Relaxed structures from a DFT study of interstitial Ti in In3AlAs4 (P-43m)

They can include metastable forms and reference structures, such as a clean host or a free molecule. Learned potentials proposed many of the starting structures, and made any amorphous part.

A periodic cell (Al6As24In18Ti, charge +1, net moment 3 μB), relaxed in HSE06 with forces of up to 0.10 eV/Å left:
49
Lattice="-5.9727 -5.9727 5.9727 -5.9727 5.9727 5.9727 -5.9727 0 -11.9455" pbc="T T T"
Al -5.986 0.009 -11.887
As -7.408 -1.43 -10.489
In -8.937 -0.008 -8.931
As -7.374 1.419 -7.367
As -10.486 -1.41 -7.338
Al -11.923 0.049 -5.955
In -8.982 2.962 -5.973
In -8.969 -3.007 -5.912
Al -6.045 -0.064 -5.852
As -10.54 -4.538 -4.453
As -7.437 -1.468 -4.453
As -10.512 1.445 -4.485
As -4.517 1.421 -4.538
In -12.104 -2.838 -3.087
In -2.963 -0.007 -2.961
In -11.951 3.021 -2.951
In -5.944 2.96 -2.957
In -5.969 -3.001 -2.929
In -8.968 0.003 -2.931
In -14.972 0.058 -2.938
Ti -10.451 -4.456 -1.445
As -10.513 -1.471 -1.397
As -16.492 -1.402 -1.385
As -4.545 -1.41 -1.404
As -13.371 1.447 -1.396
As -7.402 1.442 -1.397
As -10.519 4.587 -1.384
Al -11.918 0.017 0
Al -5.936 0.049 0.024
In -8.944 3.016 0.036
In -8.802 -2.833 0.179
As -13.296 -1.506 1.37
As -10.516 1.451 1.447
As -4.517 1.455 1.482
As -7.386 4.546 1.468
As -7.31 -1.318 1.567
In -14.81 -0.137 2.881
In -8.982 0.06 3.049
In -5.959 3.009 3.023
In -5.933 -2.981 3.067
As -7.401 -4.529 4.581
As -10.543 -1.401 4.56
As -13.428 1.43 4.579
As -7.397 1.472 4.579
In -8.996 -2.982 5.963
Al -11.977 0.014 6.008
In -8.967 3.008 6.003
As -7.501 -1.321 7.348
As -10.539 1.46 7.42

A periodic cell (Al6As24In18Ti), relaxed in HSE06 with forces of up to 0.11 eV/Å left:
49
Lattice="-5.9727 -5.9727 5.9727 -5.9727 5.9727 5.9727 -5.9727 0 -11.9455" pbc="T T T"
As -7.404 1.406 -7.465
As -10.48 -1.4 -7.333
Al -11.935 0.03 -5.952
Al -5.885 0.063 -6.047
In -8.976 2.857 -6.004
In -8.946 -2.875 -5.766
As -4.554 1.505 -4.553
As -7.273 -1.297 -4.547
As -10.549 1.454 -4.477
As -10.943 -4.841 -4.387
In -11.97 -2.933 -2.972
In -14.864 -0.003 -3.02
In -3.043 0.009 -3.029
In -8.885 0.061 -3.007
In -11.884 3.132 -2.951
As -10.351 -1.499 -1.499
As -13.194 1.336 -1.473
As -10.346 4.655 -1.476
As -16.447 -1.353 -1.361
As -4.541 -1.427 -1.44
As -7.383 1.474 -1.406
Al -11.778 -0.097 -0.093
Al -0.259 -0.068 -0.014
Al -5.944 0.027 0.004
In -8.967 3.003 0.011
In -8.871 -2.97 0.073
Ti -14.906 0.44 0.308
As -13.339 -1.512 1.261
As -10.501 1.406 1.421
As -7.339 -1.393 1.476
As -4.523 1.449 1.455
As -7.408 4.532 1.465
In -11.946 -2.929 3.015
In -8.916 0.03 2.992
In -2.983 -0.04 2.967
In -14.695 0.244 3.022
In -11.933 2.997 2.954
In -5.953 3.009 3.017
In -5.937 -2.951 3.056
As -7.467 -4.538 4.469
As -10.481 -1.391 4.548
As -7.384 1.453 4.564
As -13.203 1.509 4.701
In -8.962 -3.005 5.951
In -9.058 2.901 5.95
Al -11.895 -0.034 6.058
As -7.401 -1.444 7.362
As -7.529 4.402 7.383
As -10.533 1.414 7.486

A periodic cell (Al6As24In18Ti, net moment 2 μB), relaxed in HSE06 with forces of up to 0.13 eV/Å left:
49
Lattice="-5.9727 -5.9727 5.9727 -5.9727 5.9727 5.9727 -5.9727 0 -11.9455" pbc="T T T"
In -8.958 -0.005 -8.932
As -7.391 1.47 -7.434
As -10.428 -1.418 -7.3
Al -11.918 0.025 -5.977
Al -5.891 0.122 -6.006
In -8.963 2.919 -5.962
In -8.814 -2.928 -5.764
As -7.265 -1.231 -4.531
As -10.54 1.469 -4.498
As -10.886 -4.815 -4.335
In -11.953 -2.899 -2.96
In -5.958 -2.935 -3.041
In -3.013 0.01 -3.008
In -8.914 0.074 -2.994
In -11.923 3.102 -2.975
As -13.21 1.301 -1.596
As -10.377 -1.46 -1.456
As -16.455 -1.363 -1.389
As -4.535 -1.426 -1.433
As -7.371 1.467 -1.409
As -10.449 4.556 -1.375
Al -11.838 -0.032 -0.085
In -8.841 -2.963 0.025
Al -0.204 -0.091 0.028
Al -5.937 0.018 0.013
In -8.943 2.962 0.047
Ti -14.944 0.396 0.202
As -10.462 -4.45 1.421
As -13.326 -1.451 1.373
As -10.511 1.412 1.437
As -7.408 4.551 1.445
As -7.324 -1.414 1.476
As -4.518 1.445 1.455
In -11.892 -2.955 3.032
In -8.913 0.02 2.981
In -5.952 3.014 2.991
In -5.912 -2.94 3.096
In -14.873 0.022 3.072
As -7.427 -4.555 4.507
As -13.295 1.468 4.541
As -10.471 -1.39 4.558
As -7.381 1.459 4.551
In -8.955 -3.02 5.949
Al -11.947 -0.011 5.985
In -9.048 2.905 5.961
As -7.386 -1.459 7.331
As -10.586 1.427 7.44
As -7.542 4.438 7.404
In -8.91 0.008 8.833

A periodic cell (Al6As24In18Ti, net moment 4 μB), relaxed in HSE06:
49
Lattice="-5.9727 -5.9727 5.9727 -5.9727 5.9727 5.9727 -5.9727 0 -11.9455" pbc="T T T"
In -8.922 0.006 -8.955
As -10.494 -1.399 -7.401
As -7.362 1.434 -7.408
In -8.937 -2.916 -5.96
Al -11.922 0.024 -5.97
In -8.936 2.92 -5.96
Al -5.956 0.024 -5.941
As -10.539 -4.491 -4.452
As -7.384 -1.401 -4.513
As -10.515 1.439 -4.506
As -4.512 1.445 -4.519
In -5.956 -2.965 -2.973
In -8.958 0.006 -2.964
In -2.955 0.012 -2.967
In -11.908 3.094 -3.028
In -11.946 -2.882 -2.915
In -5.941 2.935 -2.91
As -13.308 1.479 -1.497
As -10.489 -1.39 -1.366
As -4.523 -1.412 -1.425
As -7.412 1.416 -1.385
As -10.503 4.548 -1.375
In -8.937 -2.965 0.036
Al -17.869 0.031 0
Ti -14.901 0.038 0.011
Al -11.953 0.03 0.027
Al -5.954 -0.005 0.018
In -8.944 2.988 0.039
As -1.418 -1.389 1.394
As -4.495 1.419 1.416
As -7.383 4.558 1.443
As -13.331 -1.453 1.503
As -7.383 -1.413 1.461
As -10.513 1.449 1.457
In -5.969 2.936 2.941
In -5.947 -2.966 3.006
In -8.955 0.012 2.996
In -14.915 0.02 3.1
As -7.364 -4.527 4.544
As -7.393 1.441 4.55
As -4.545 4.519 4.5
As -10.499 -1.415 4.56
As -13.344 1.469 4.58
In -8.935 -2.986 5.959
Al -11.928 0.013 5.989
In -8.94 3.005 5.965
As -7.376 -1.428 7.377
As -10.509 1.47 7.395
In -8.938 0.017 8.871

A periodic cell (Al6As24In18Ti, charge -2), relaxed in HSE06 with forces of up to 0.16 eV/Å left:
49
Lattice="-5.9727 -5.9727 5.9727 -5.9727 5.9727 5.9727 -5.9727 0 -11.9455" pbc="T T T"
As -7.329 1.433 -7.458
As -10.471 -1.388 -7.274
As -10.493 4.403 -7.244
In -8.515 -3.1 -6.363
Al -5.937 0.019 -5.955
Al -11.972 -0.022 -5.874
In -8.977 2.716 -5.877
Al -11.978 5.891 -5.877
As -10.516 -4.541 -4.571
As -7.467 -1.348 -4.581
As -13.36 4.493 -4.461
As -10.714 1.51 -4.344
In -6.002 -2.874 -3.063
In -12.027 -2.827 -3.072
In -9.072 -0.001 -3.003
In -2.969 0.048 -3.015
In -5.928 2.973 -2.917
In -12.415 2.836 -2.504
As -13.048 0.081 -1.986
As -4.533 -1.378 -1.476
As -7.419 1.399 -1.456
As -10.405 -1.564 -1.371
As -10.548 4.488 -1.39
Ti -14.819 0.074 -0.172
In -8.794 -3.055 -0.016
Al -5.94 0.048 -0.015
In -8.897 3.018 -0.027
Al -11.829 -0.109 0.084
As -10.473 -4.48 1.415
As -7.425 -1.337 1.409
As -10.502 1.506 1.419
As -4.461 1.458 1.369
As -7.367 4.579 1.415
As -13.426 -1.457 1.499
In -5.901 2.999 2.921
In -5.985 -2.778 3.023
In -3.006 -0.025 3.005
In -8.963 0.1 2.987
In -15.06 0.006 3.078
As -13.291 1.4 4.443
As -7.275 -4.594 4.464
As -10.436 -1.431 4.532
As -7.341 1.47 4.53
In -8.789 -3.009 5.902
Al -11.921 -0.019 5.911
In -8.871 3.087 5.903
As -10.669 1.669 7.194
As -7.622 -1.297 7.435
In -9.641 0.831 9.367

A periodic cell (Al6As24In18Ti, charge -4), relaxed in HSE06 with forces of up to 0.16 eV/Å left:
49
Lattice="-5.9727 -5.9727 5.9727 -5.9727 5.9727 5.9727 -5.9727 0 -11.9455" pbc="T T T"
As -7.473 1.333 -7.473
As -10.678 4.388 -6.741
In -8.994 -2.99 -6.007
Al -5.925 0.061 -5.98
Al -12.045 -5.787 -5.76
In -9.052 2.609 -5.722
As -7.361 -1.456 -4.622
As -13.34 -1.464 -4.506
As -13.367 4.49 -4.498
As -10.461 -4.52 -4.436
As -4.756 1.594 -4.399
As -10.654 1.245 -4.266
In -3.106 0.06 -3.07
In -6.008 -2.985 -2.952
In -8.786 -0.066 -2.94
In -11.929 -2.898 -2.814
In -11.886 3.087 -2.785
As -13.615 1.406 -1.76
As -7.469 -4.493 -1.413
As -4.506 -1.457 -1.431
As -10.437 -1.295 -1.379
As -7.331 1.466 -1.409
As -10.384 4.721 -1.44
Al -12.025 0.319 -0.12
Ti -14.81 -0.188 0.05
Al -5.99 -0.069 -0.014
In -8.978 3.021 -0.037
In -9.065 -3.017 0.071
As -12.89 -1.944 0.272
As -4.539 1.342 1.375
As -7.478 4.651 1.358
As -7.447 -1.443 1.457
As -10.501 1.483 1.466
In -5.594 3.392 2.725
In -14.344 -0.408 2.812
In -3.051 -0.113 2.95
In -5.976 -2.981 2.99
In -12.331 -2.488 3.026
In -8.877 0.075 3.072
As -7.194 1.603 4.405
As -7.436 -4.569 4.488
As -4.614 -1.413 4.59
As -10.45 -1.344 4.616
In -8.864 2.933 5.926
In -8.93 -3 5.988
Al -6.062 0.046 5.994
Al -11.941 0.128 5.976
As -10.465 1.476 7.431
In -9.443 -0.553 8.85

A periodic cell (Al6As24In18Ti, charge -3, net moment 1 μB), relaxed in HSE06:
49
Lattice="-5.9727 -5.9727 5.9727 -5.9727 5.9727 5.9727 -5.9727 0 -11.9455" pbc="T T T"
In -8.968 -0.04 -8.946
As -7.336 1.434 -7.469
As -10.462 -1.387 -7.266
As -10.495 4.425 -7.302
In -8.456 -3.06 -6.332
Al -5.925 0.043 -5.963
Al -11.977 -0.026 -5.87
In -9.001 2.721 -5.898
Al -11.97 5.882 -5.908
As -10.542 -4.553 -4.57
As -7.45 -1.274 -4.55
As -13.374 4.485 -4.502
As -10.732 1.52 -4.351
In -6.01 -2.866 -3.078
In -12.023 -2.814 -3.058
In -9.089 0.034 -2.984
In -2.957 0.042 -3.019
In -5.931 2.931 -2.93
In -12.437 2.866 -2.507
As -13.004 0.131 -1.973
As -4.539 -1.371 -1.486
As -7.424 1.403 -1.426
As -10.54 4.502 -1.401
As -10.418 -1.537 -1.349
Ti -14.767 0.172 -0.125
In -8.778 -3.038 -0.038
Al -5.942 0.042 -0.001
In -8.909 3.033 -0.015
Al -11.878 -0.102 0.13
As -10.439 -4.476 1.403
As -7.402 -1.36 1.43
As -10.498 1.5 1.43
As -4.462 1.453 1.378
As -7.354 4.563 1.427
As -13.431 -1.547 1.503
In -5.94 -2.823 3.034
In -15.031 -0.02 3.029
In -8.964 0.074 2.984
In -5.908 2.965 2.952
As -13.302 1.395 4.414
As -7.293 -4.583 4.47
As -10.455 -1.455 4.517
As -7.37 1.444 4.534
In -8.8 -2.999 5.912
Al -11.941 -0.028 5.88
In -8.908 3.066 5.896
As -10.676 1.624 7.172
As -7.627 -1.289 7.449
In -9.64 0.803 9.371

A periodic cell (Al6As24In18Ti, charge -1, net moment 1 μB), relaxed in HSE06 with forces of up to 0.13 eV/Å left:
49
Lattice="-5.9727 -5.9727 5.9727 -5.9727 5.9727 5.9727 -5.9727 0 -11.9455" pbc="T T T"
In -8.957 -0.073 -8.941
As -7.392 1.419 -7.489
As -10.428 -1.443 -7.251
Al -5.858 0.065 -6.095
Al -11.932 0.022 -5.963
In -8.991 2.812 -6.01
In -8.909 -3.059 -5.634
As -7.257 -1.29 -4.596
As -4.555 1.507 -4.559
As -10.572 1.459 -4.462
As -11.04 -5.046 -4.251
In -11.942 -2.961 -3.054
In -5.941 -2.91 -3.01
In -14.852 0.039 -3.021
In -3.029 0.028 -3.049
In -8.863 0.055 -3.046
In -11.87 3.187 -2.926
As -10.366 -1.482 -1.544
As -13.215 1.364 -1.503
As -10.272 4.741 -1.55
As -16.469 -1.366 -1.372
As -4.512 -1.397 -1.42
As -7.404 1.473 -1.397
As -7.177 -4.375 -1.19
Al -11.823 -0.084 -0.124
Al -0.288 -0.067 -0.039
Al -5.955 0.034 0.01
In -9.036 3.02 -0.024
In -8.913 -2.923 0.076
Ti -14.932 0.254 0.311
As -13.288 -1.58 1.217
As -10.539 1.413 1.419
As -7.433 4.514 1.447
As -7.35 -1.375 1.491
As -4.521 1.428 1.47
In -14.488 0.428 2.925
In -11.948 -2.941 3.03
In -8.932 0.061 2.988
In -5.955 3.013 2.997
In -5.923 -2.895 3.098
As -7.476 -4.511 4.456
As -10.49 -1.381 4.556
As -7.389 1.465 4.567
In -8.977 -3.006 5.964
In -9.082 2.877 5.976
Al -11.907 -0.04 6.076
As -7.421 -1.429 7.351
As -7.549 4.391 7.38
As -10.573 1.414 7.517

A periodic cell (Al6As24In18Ti, charge +4), relaxed in DD-RSH-CAM:
49
Lattice="-5.9727 -5.9727 5.9727 -5.9727 5.9727 5.9727 -5.9727 0 -11.9455" pbc="T T T"
As -7.377 1.381 -7.442
In -8.974 -2.768 -5.961
In -8.971 2.797 -5.963
Al -5.985 0.027 -5.928
As -10.479 -4.574 -4.56
As -4.55 1.463 -4.558
As -7.372 -1.397 -4.489
As -10.561 1.379 -4.482
In -11.894 3.095 -3.064
In -3.038 0.007 -2.972
In -12.013 -2.879 -2.892
In -8.928 0.021 -2.949
In -5.886 2.922 -2.884
As -16.449 -1.382 -1.378
As -10.462 -1.429 -1.413
As -4.58 -1.408 -1.429
As -13.432 1.403 -1.387
As -7.42 1.454 -1.399
As -10.571 4.499 -1.334
In -8.926 -2.971 0.049
Ti -14.939 0.018 0.01
Al -11.812 0.016 0.016
Al -5.984 0.009 0.008
Al -0.153 0.016 0.006
In -8.934 2.982 0.059
As -13.439 -1.382 1.403
As -7.386 -1.409 1.446
As -1.503 -1.432 1.436
As -4.541 1.449 1.415
As -10.499 1.444 1.473
As -7.417 4.598 1.458
In -6.071 2.92 2.898
In -5.998 -2.988 2.984
In -8.921 0.008 2.993
In -3.035 0.021 2.971
In -11.936 2.984 3.003
In -14.952 -0.01 3.213
As -7.433 -4.527 4.518
As -10.517 -1.373 4.535
As -4.597 -1.394 4.51
As -13.349 1.461 4.583
As -7.41 1.468 4.577
In -9.002 -2.992 5.93
In -9.012 3.004 5.938
Al -11.954 -0.008 5.983
Al -5.985 0.027 5.952
As -7.373 -1.473 7.33
As -10.556 1.461 7.38
In -8.96 -0.009 8.758

A periodic cell (Al6As24In18Ti, charge +3, net moment 1 μB), relaxed in DD-RSH-CAM:
49
Lattice="-5.9727 -5.9727 5.9727 -5.9727 5.9727 5.9727 -5.9727 0 -11.9455" pbc="T T T"
As -7.385 1.395 -7.431
In -8.97 -2.802 -5.966
In -8.97 2.829 -5.958
Al -5.982 0.021 -5.937
As -4.547 1.456 -4.551
As -10.521 -4.538 -4.532
As -7.379 -1.401 -4.497
As -10.554 1.39 -4.491
In -11.911 3.082 -3.055
In -8.936 0.017 -2.953
In -3.028 0.007 -2.975
In -11.996 -2.892 -2.901
In -5.902 2.934 -2.9
As -16.491 -1.415 -1.413
As -10.473 -1.419 -1.409
As -4.568 -1.412 -1.427
As -13.381 1.441 -1.419
As -7.418 1.448 -1.403
As -10.557 4.51 -1.358
In -8.939 -2.973 0.036
Ti -14.94 0.016 0.008
Al -11.849 0.021 0.017
Al -5.985 0.003 0.008
Al -0.12 0.018 0.004
In -8.943 2.982 0.046
As -13.394 -1.418 1.438
As -7.399 -1.414 1.444
As -1.496 -1.42 1.433
As -4.542 1.442 1.417
As -10.499 1.444 1.468
As -7.418 4.584 1.452
In -6.052 2.93 2.914
In -6.002 -2.985 2.986
In -8.932 0.008 2.996
In -3.029 0.019 2.977
In -11.934 2.986 3.001
In -14.947 -0.005 3.173
As -7.434 -4.527 4.523
As -10.516 -1.386 4.544
As -4.591 -1.398 4.518
As -13.355 1.46 4.576
As -7.413 1.46 4.57
In -8.994 -2.992 5.943
In -8.999 3.003 5.95
Al -11.955 -0.005 5.984
Al -5.989 0.021 5.961
As -7.387 -1.463 7.355
As -10.552 1.461 7.388
In -8.961 0.005 8.798

A periodic cell (Al6As24In18Ti, charge +2, net moment 2 μB), relaxed in DD-RSH-CAM:
49
Lattice="-5.9727 -5.9727 5.9727 -5.9727 5.9727 5.9727 -5.9727 0 -11.9455" pbc="T T T"
As -7.401 -1.427 -10.489
In -8.954 0.004 -8.949
As -7.364 1.394 -7.398
In -8.916 -2.839 -5.955
Al -11.925 0.011 -5.966
Al -5.944 0.017 -5.922
In -8.922 2.874 -5.937
As -13.332 -1.449 -4.558
As -10.492 -4.514 -4.49
As -7.34 -1.405 -4.483
As -10.495 1.386 -4.501
As -4.495 1.432 -4.528
In -2.969 -0.007 -2.956
In -11.847 3.051 -3.034
In -11.969 -2.93 -2.903
In -8.91 0.004 -2.939
In -5.854 2.923 -2.887
As -10.459 -1.432 -1.397
As -4.526 -1.419 -1.408
As -7.379 1.435 -1.386
As -13.301 1.474 -1.434
As -10.509 4.527 -1.355
Ti -14.904 -0.001 0.02
Al -11.841 0.01 0.031
Al -5.947 -0.005 0.024
Al -0.063 0 0.007
In -8.913 -2.97 0.053
In -8.918 2.982 0.051
As -4.5 1.425 1.426
As -13.305 -1.455 1.499
As -7.361 -1.419 1.464
As -10.471 1.434 1.475
As -7.376 4.564 1.46
In -5.994 2.925 2.934
In -5.952 -2.991 3.005
In -8.906 0.004 3.012
In -11.9 2.979 3.02
In -14.883 -0.013 3.159
As -7.391 -4.526 4.55
As -4.544 -1.407 4.544
As -4.564 4.525 4.544
As -10.479 -1.393 4.571
As -7.374 1.447 4.58
As -13.323 1.46 4.601
In -8.947 -2.983 5.973
Al -11.918 0 6.005
In -8.945 3 5.974
As -10.502 1.453 7.406
In -8.919 0.013 8.861

A periodic cell (Al6As24In18Ti, charge +1, net moment 3 μB), relaxed in DD-RSH-CAM:
49
Lattice="-5.9727 -5.9727 5.9727 -5.9727 5.9727 5.9727 -5.9727 0 -11.9455" pbc="T T T"
Al -5.98 0.015 -11.881
As -7.402 -1.426 -10.487
In -8.937 -0.006 -8.931
As -7.371 1.426 -7.373
As -10.489 -1.408 -7.34
Al -11.923 0.052 -5.958
In -8.979 2.963 -5.974
In -8.974 -3.008 -5.913
Al -6.043 -0.063 -5.856
As -7.441 -1.466 -4.457
As -10.512 1.445 -4.487
As -4.516 1.428 -4.538
As -10.534 -4.54 -4.443
In -12.103 -2.835 -3.09
In -2.966 -0.006 -2.96
In -5.942 2.961 -2.954
In -5.975 -3 -2.927
In -8.972 0 -2.929
In -14.975 0.058 -2.933
In -11.949 3.018 -2.95
Ti -10.454 -4.461 -1.447
As -10.513 -1.479 -1.395
As -16.495 -1.401 -1.38
As -4.544 -1.413 -1.402
As -13.37 1.447 -1.393
As -7.406 1.442 -1.397
As -10.515 4.586 -1.391
Al -11.911 0.017 -0.004
Al -5.935 0.051 0.019
In -8.95 3.015 0.034
In -8.803 -2.833 0.183
As -13.282 -1.513 1.361
As -10.52 1.452 1.45
As -4.52 1.45 1.481
As -7.391 4.547 1.465
As -7.301 -1.311 1.569
In -14.803 -0.143 2.881
In -8.984 0.057 3.05
In -5.959 3.01 3.022
In -5.935 -2.983 3.068
As -7.4 -4.537 4.584
As -10.545 -1.399 4.567
As -13.435 1.431 4.579
As -7.396 1.47 4.577
In -8.995 -2.984 5.964
Al -11.981 0.017 6.007
In -8.966 3.006 6.006
As -7.505 -1.312 7.342
As -10.542 1.457 7.419

A periodic cell (Al6As24In18Ti), relaxed in DD-RSH-CAM with forces of up to 0.14 eV/Å left:
49
Lattice="-5.9727 -5.9727 5.9727 -5.9727 5.9727 5.9727 -5.9727 0 -11.9455" pbc="T T T"
In -8.959 -0.046 -8.948
As -7.376 1.425 -7.486
As -10.46 -1.413 -7.276
Al -5.88 0.064 -6.064
Al -11.94 0.036 -5.954
In -8.987 2.81 -6.005
In -8.967 -3.006 -5.723
As -7.301 -1.315 -4.595
As -10.58 1.457 -4.459
As -4.567 1.507 -4.545
As -10.94 -4.932 -4.289
In -11.936 -2.913 -3.018
In -5.943 -2.919 -3.031
In -3.019 0.038 -3.023
In -8.871 0.065 -3.028
In -11.882 3.174 -2.922
As -10.347 -1.484 -1.504
As -13.19 1.323 -1.486
As -10.309 4.696 -1.491
As -4.529 -1.396 -1.432
As -16.445 -1.341 -1.364
As -7.387 1.469 -1.396
Al -11.774 -0.095 -0.097
Al -0.252 -0.076 0.013
Al -5.954 0.025 0.013
In -9 2.999 0.001
In -8.889 -2.974 0.067
Ti -14.897 0.307 0.207
As -13.348 -1.532 1.252
As -10.516 1.403 1.431
As -7.426 4.544 1.442
As -7.344 -1.4 1.475
As -4.542 1.435 1.477
In -11.942 -2.921 3.044
In -8.908 0.041 2.991
In -14.61 0.29 2.955
In -5.971 3.033 3.003
In -5.932 -2.915 3.093
As -7.441 -4.53 4.502
As -10.474 -1.376 4.564
As -7.382 1.469 4.57
As -13.185 1.542 4.686
In -8.984 -3.022 5.966
Al -11.909 -0.032 6.047
In -9.078 2.897 5.956
As -7.41 -1.44 7.339
As -7.543 4.4 7.392
As -10.574 1.426 7.489
In -8.886 0.02 8.88

A periodic cell (Al6As24In18Ti, net moment 2 μB), relaxed in DD-RSH-CAM with forces of up to 0.16 eV/Å left:
49
Lattice="-5.9727 -5.9727 5.9727 -5.9727 5.9727 5.9727 -5.9727 0 -11.9455" pbc="T T T"
In -8.949 -0.029 -8.906
As -7.379 1.481 -7.443
As -10.389 -1.463 -7.249
Al -11.902 0.013 -5.987
Al -5.877 0.148 -6.017
In -8.961 2.914 -5.966
In -8.767 -2.968 -5.661
As -7.235 -1.188 -4.525
As -10.545 1.47 -4.504
As -10.928 -4.859 -4.323
In -11.936 -2.888 -2.977
In -5.948 -2.911 -3.039
In -3.012 0.014 -3.01
In -8.907 0.092 -2.995
In -11.915 3.121 -2.986
As -13.236 1.331 -1.619
As -10.378 -1.439 -1.457
As -16.47 -1.371 -1.406
As -4.522 -1.42 -1.42
As -7.364 1.468 -1.395
As -10.444 4.563 -1.369
Al -11.861 -0.016 -0.104
In -8.838 -2.943 0.029
Al -0.224 -0.101 0.019
Al -5.929 0.022 0.019
Ti -14.976 0.333 0.139
In -8.951 2.956 0.055
As -10.458 -4.434 1.419
As -13.328 -1.437 1.373
As -10.532 1.407 1.433
As -7.411 4.552 1.44
As -7.309 -1.405 1.483
As -4.51 1.43 1.472
In -11.897 -2.949 3.037
In -8.921 0.019 2.977
In -5.963 3.004 2.982
In -5.898 -2.931 3.113
In -14.88 0.042 3.061
As -7.424 -4.553 4.506
As -13.297 1.486 4.531
As -10.475 -1.387 4.566
As -7.376 1.446 4.552
In -8.96 -3.029 5.955
Al -11.964 -0.01 5.973
In -9.056 2.879 5.965
As -7.378 -1.458 7.314
As -10.615 1.417 7.435
As -7.556 4.427 7.395
In -8.911 0.006 8.806

A periodic cell (Al6As24In18Ti, net moment 4 μB), relaxed in DD-RSH-CAM:
49
Lattice="-5.9727 -5.9727 5.9727 -5.9727 5.9727 5.9727 -5.9727 0 -11.9455" pbc="T T T"
In -8.923 0.004 -8.953
As -10.499 -1.397 -7.4
As -7.358 1.431 -7.406
Al -11.909 -5.947 -5.969
In -8.938 -2.91 -5.961
Al -11.921 0.024 -5.971
In -8.936 2.919 -5.959
Al -5.957 0.023 -5.94
As -10.541 -4.496 -4.455
As -7.379 -1.4 -4.514
As -10.519 1.436 -4.508
As -4.512 1.439 -4.525
In -5.952 -2.963 -2.97
In -8.957 0.004 -2.966
In -2.954 0.012 -2.967
In -11.901 3.099 -3.023
In -11.953 -2.878 -2.92
In -5.931 2.932 -2.911
As -13.305 1.474 -1.494
As -10.487 -1.396 -1.368
As -4.526 -1.405 -1.421
As -7.409 1.416 -1.387
As -10.502 4.55 -1.366
In -8.933 -2.967 0.038
Ti -14.901 0.036 0.012
Al -11.941 0.024 0.024
Al -5.954 0.001 0.018
In -8.939 2.988 0.041
As -1.42 -1.394 1.395
As -4.498 1.42 1.418
As -7.378 4.563 1.441
As -13.323 -1.45 1.502
As -7.381 -1.406 1.456
As -10.515 1.448 1.453
In -5.978 2.934 2.943
In -5.951 -2.964 3.003
In -8.956 0.013 2.996
In -14.913 0.017 3.106
As -7.364 -4.527 4.548
As -4.552 4.523 4.503
As -10.503 -1.409 4.562
As -7.393 1.435 4.555
As -13.338 1.47 4.583
In -8.94 -2.986 5.957
Al -11.928 0.015 5.989
In -8.944 3.003 5.962
As -7.377 -1.425 7.367
As -10.514 1.47 7.393
In -8.939 0.015 8.866

A periodic cell (Al6As24In18Ti, charge -2), relaxed in DD-RSH-CAM with forces of up to 0.17 eV/Å left:
49
Lattice="-5.9727 -5.9727 5.9727 -5.9727 5.9727 5.9727 -5.9727 0 -11.9455" pbc="T T T"
In -8.979 -0.03 -8.936
As -7.321 1.431 -7.463
As -10.474 -1.386 -7.26
As -10.487 4.405 -7.246
In -8.517 -3.102 -6.363
Al -5.94 0.016 -5.957
Al -11.978 -0.022 -5.867
In -8.972 2.71 -5.876
Al -11.971 5.887 -5.876
As -10.514 -4.537 -4.577
As -7.473 -1.346 -4.585
As -13.348 4.492 -4.456
As -10.721 1.513 -4.346
In -6.004 -2.87 -3.063
In -12.029 -2.82 -3.078
In -9.079 -0.001 -3.003
In -2.97 0.051 -3.014
In -5.929 2.972 -2.917
In -12.413 2.828 -2.505
As -13.049 0.076 -1.988
As -4.535 -1.376 -1.471
As -7.419 1.392 -1.456
As -10.411 -1.565 -1.365
As -10.557 4.483 -1.391
Ti -14.819 0.07 -0.165
In -8.789 -3.058 -0.017
Al -5.939 0.049 -0.014
In -8.895 3.018 -0.028
Al -11.83 -0.103 0.084
As -10.479 -4.482 1.409
As -7.425 -1.331 1.407
As -10.506 1.509 1.416
As -4.458 1.456 1.366
As -7.366 4.583 1.413
As -13.426 -1.452 1.498
In -5.898 3 2.919
In -5.984 -2.773 3.024
In -8.964 0.105 2.988
In -15.064 0.007 3.082
As -13.284 1.395 4.442
As -7.263 -4.599 4.464
As -10.436 -1.43 4.535
As -7.333 1.468 4.533
In -8.784 -3.011 5.899
Al -11.919 -0.021 5.911
In -8.865 3.088 5.904
As -10.675 1.672 7.187
As -7.636 -1.285 7.439
In -9.644 0.83 9.362

A periodic cell (Al6As24In18Ti, charge -2), relaxed in DD-RSH-CAM with forces of up to 0.11 eV/Å left:
49
Lattice="-5.9727 -5.9727 5.9727 -5.9727 5.9727 5.9727 -5.9727 0 -11.9455" pbc="T T T"
In -8.979 0 -8.936
As -7.332 1.442 -7.442
As -10.535 -1.321 -7.292
As -10.495 4.435 -7.303
In -8.593 -3.005 -6.476
Al -5.955 0.013 -5.948
In -8.995 2.758 -5.891
Al -11.947 5.889 -5.883
Al -12 0.013 -5.85
As -10.487 -4.515 -4.577
As -7.488 -1.362 -4.593
As -4.496 1.468 -4.558
As -13.357 4.509 -4.455
As -10.705 1.519 -4.34
In -6.024 -2.885 -3.06
In -12.032 -2.804 -3.051
In -9.056 0.003 -3.001
In -2.963 0.034 -3.005
In -5.932 2.937 -2.922
In -12.409 2.827 -2.533
As -12.97 0.097 -1.983
As -4.556 -1.376 -1.474
As -10.378 -1.569 -1.364
As -7.422 1.394 -1.434
As -10.579 4.475 -1.39
Ti -14.774 0.127 -0.132
In -8.782 -3.074 -0.003
Al -5.952 0.04 0.001
In -8.915 3.011 -0.016
Al -11.794 -0.132 0.108
As -7.426 -1.349 1.425
As -10.502 1.497 1.44
As -4.468 1.458 1.362
As -7.364 4.567 1.419
As -13.396 -1.479 1.518
In -5.907 2.982 2.926
In -5.976 -2.81 3.024
In -8.963 0.088 3.002
In -15.056 -0.022 3.073
As -7.273 -4.602 4.481
As -10.45 -1.453 4.525
As -13.294 1.371 4.451
As -7.356 1.478 4.539
In -8.797 -3.01 5.9
Al -11.919 -0.038 5.91
In -8.885 3.099 5.904
As -10.671 1.653 7.178
As -7.633 -1.288 7.437
In -9.564 0.788 9.315
